Calculated properties

## Pt2RhRu5 [P3m1]
PBEsol results
second-order elastic constant C33: 536.1 GPa
second-order elastic constant C44: 72.12 GPa
Poisson's ratio (Hill): 0.331
longitudinal wave velocity of the polycrystalline aggregate: 5.657 km s⁻¹
transverse sound velocity vt of the polycrystalline aggregate: 2.843 km s⁻¹
θD from the mean sound velocity: 395.6 K

## AlRu3Nb2 [P4/mmm]
PBEsol results
second-order elastic constant C33: 359.0 GPa
second-order elastic constant C44: 91.17 GPa
Poisson's ratio (Hill): 0.345
longitudinal wave velocity of the polycrystalline aggregate: 6.063 km s⁻¹
transverse sound velocity vt of the polycrystalline aggregate: 2.949 km s⁻¹
θD from the mean sound velocity: 402.4 K

## Al5V4 [I4/mmm]
PBEsol results
second-order elastic constant C33: 190.8 GPa
second-order elastic constant C44: 68.56 GPa
Poisson's ratio (Hill): 0.303
longitudinal wave velocity of the polycrystalline aggregate: 7.163 km s⁻¹
transverse sound velocity vt of the polycrystalline aggregate: 3.805 km s⁻¹
θD from the mean sound velocity: 524.0 K

## Zn4RhZr5 [P4/mmm]
PBEsol results
second-order elastic constant C33: 153.9 GPa
second-order elastic constant C44: 47.05 GPa
Poisson's ratio (Hill): 0.364
longitudinal wave velocity of the polycrystalline aggregate: 4.820 km s⁻¹
transverse sound velocity vt of the polycrystalline aggregate: 2.228 km s⁻¹
θD from the mean sound velocity: 286.6 K